Computed values

H interstitial in 3:1:1 (In:Ga:Zn) amorphous In-Ga-Zn oxide, 168-atom sample no. 3, Fermi level at the conduction band minimum, against ½H2 by r2SCAN (remark: a learned potential made the glass; not checked against measurements) => site-minimum formation energy, charge +1 -1.39 eV, lowest formation energy over sites at charge -1, considering only hydride configurations at -1 1.30 eV
Mn_Zr defect in a free-standing 1T-ZrSe2 monolayer by dielectric-dependent range-separated hybrid r²SCAN (remark: such values missed their lab check) => (-/0) level relative to the valence band maximum 0.84 eV, (-/0) level's depth below the conduction band minimum 0.99 eV, absolute (0/-1) transition level (vacuum level = 0) -5.66 eV, (2-/-) level relative to the valence band maximum 1.31 eV, (2-/-) level's depth below the conduction band minimum 0.51 eV, absolute (-1/-2) transition level (vacuum level = 0) -5.19 eV
gaseous Ru(EtCp)(CO), name: carbonyl(ethylcyclopentadienyl)ruthenium by binary-encounter-Bethe (BEB) theory on Hartree-Fock orbitals with an ωB97M-V threshold (remark: not checked against measurements; Hartree-Fock's electronic state may differ from DFT's) => Maxwellian EII rate coefficient at kT_e = 2 eV 1.2e-15 m³/s, Maxwellian EII rate coefficient at kT_e = 3 eV 6.7e-15 m³/s, Maxwellian EII rate coefficient at kT_e = 5 eV 3.6e-14 m³/s, Maxwellian EII rate coefficient at kT_e = 10 eV 1.7e-13 m³/s
Ir, substitutional W by PBEsol (remark: this method missed its lab check) => isotropic elastic dipole (positive for lattice expansion) 3.2 eV
(Gd,Ge):Hf0.5Zr0.5O2, tetragonal P42/nmc, 6.25% Gd plus 3.12% Ge cation-site substitution with compensating vacancies on 1.56% of O sites, stress-free, one quasi-random Zr15Hf14Gd2GeO63 cell by HSE06 on r²SCAN+rVV10 geometries (remark: not checked against measurements; 4f levels left out) => ΔE_HOMO relative to the polar Pca2_1 phase, aligned at the anions -0.16 eV, conduction-band offset relative to the polar Pca21 phase (anion-aligned) 0.42 eV
isolated slab with 5 metal-atom layers built from bulk ferroelectric Pca21 Hf0.5Zr0.5O2 in the (111) orientation, polar axis c, Hf and Zr in alternate planes, with 4 H2O taken up on each face per 45 Å² cell by r²SCAN on r²SCAN+rVV10 geometries (remark: not checked against measurements; some molecules are loosely bound and turn easily; sensitive to the arrangement of H) => vacuum level on the side the polarization points toward minus that on the opposite side -1.46 eV
amorphous MoO3 with 4.1 OH per nm² (a model of molybdenum's native oxide), tricarbonyl(trimethylenemethane)ruthenium adsorbed on a full inhibitor layer of 3-hexyne (bound by hexyne + H* → C6H11*; 2.7 per nm²), less one molecule per cell,, 1.46 nm² cell by transition-state theory on optB88-vdW//r²SCAN+rVV10 (remark: not checked against measurements; one patch of a glass that a learned potential made; with estimated vibrations) => Arrhenius parameter Ea of molecular desorption at 250 °C 0.94 eV, lg(k_des/s⁻¹), molecular desorption, T = 150 °C 6.3, lg(k_des/s⁻¹), molecular desorption, T = 250 °C 8.5, lg(k_des/s⁻¹), molecular desorption, T = 350 °C 9.9
amorphous InGaZnO4 of low density (5.24 g/cm³), In atom (bonded to 5 O; 3.73 Å from the defect) at an O vacancy holding one H (charge +1; as H on metal; the missing O was bonded to 2 Ga and 1 Zn; nearest metals Ga at 1.8 Å, Ga at 2.1 Å, Zn at 2.7 Å, In at 3.6 Å and In at 3.9 Å) by r2SCAN (remark: not checked against measurements; a learned potential made the glass; without the cell's charged background, about 0.2 eV higher per unit of positive charge; with the core hole its sign may differ) => initial-state chemical shift of the In 1s binding energy from its mean in the defect-free film 0.27 eV, In 1s binding energy shift without final-state effects, relative to the same atom in the absence of the defect -0.06 eV
α-quartz SiO2 [P3_221], H-Ge pair (H_i–Ge_Si), charge 0, spin 1/2, about C1 symmetry, nucleus: Si with 4 O at 1.60 to 1.61 Å, 3.21 Å from the atom with the most spin by PBEsol on HSE06 geometries (remark: this charge is never the stable one) => Voronoi atomic spin population ρ 0.008 electrons
Au on Pd's site in free-standing monolayer PdS2 (pentagonal) by HSE06 (remark: such sites, shapes and spins missed their lab check) => net magnetic moment from spin at q = +1 0.0 μB, shortest Au–S interatomic distance at charge +1 2.37 angstrom, q_Bader(Au), charge state +1 0.43 e, net magnetic moment from spin at q = 0 1 μB, shortest Au–S interatomic distance at charge 0 2.42 angstrom, q_Bader(Au), charge state 0 0.36 e
bare Ru(0001), reaction Hf(NMe2)4 → Hf(NMe2)3* + NMe2* (Hf(NMe2)4 = tetrakis(dimethylamido)hafnium) at a full inhibitor layer of ethanethiol (bound by EtSH → C2H5S* + ½ H2; 6.3 per nm²), 1.57 nm² cell, gas at 10 Pa by transition-state theory on rev-vdW-DF2//r²SCAN+rVV10 (remark: not checked against measurements; a structure isn't fully relaxed; from a constrained structure, not a true saddle; with estimated vibrations) => decadic logarithm of the rate coefficient in s⁻¹ for reaction out of the adsorbed state at 250 °C -36.9
Σ11 (332)[1-10] symmetric tilt grain boundary in CsCl-type RuAl by PBEsol (remark: not checked against measurements) => GBE (grain boundary energy) 1.270 J/m^2